Calculations on TaCl3 (tantalum trichloride) [C2/m] with MS2 yield a m_spin(Ta) of 0.00 Bohr magnetons.
With PBE0, we obtain for C14 Laves phase Fe2Ta a m_spin(Ta) of 0.53 Bohr magnetons and a m_spin(Fe) of 3.04 Bohr magnetons.
Calculations on C15 TaV2 [Fd-3m] with revTPSS yield a m_spin(Ta) of 0.00 Bohr magnetons and a m_spin(V) of 0.00 Bohr magnetons.